First-principles data

Gd3BO6 (space group Cmc21) | DFT (PBE) | cell volume per atom: 13.0 Å³ per atom
K4Ru2OCl10 (space group I4/mmm) | r2SCAN+rVV10 | cell volume per atom: 24.6 Å³ per atom
ScCo5 (space group P6/mmm) | DFT (r2SCAN) | cell volume per atom: 12.9 Å³ per atom
Rb2NiVCl6 (space group Fm-3m) | r2SCAN+U | cell volume per atom: 24.2 Å³ per atom